DFT results

At the r2SCAN+U level, MgTi2O4 [I41/a] shows a net magnetization per magnetic atom after relaxation of the spin directions of 0.00 μ_B.
According to r2SCAN, cubic Re2La2O7 [Fd-3m, cubic] has a net magnetization per magnetic atom after relaxation of the spin directions of 0.00 μ_B.
At the r2SCAN+U level, Cu5CoSc6O13 [Amm2] shows a net magnetization per magnetic atom after relaxation of the spin directions of 0.00 μ_B.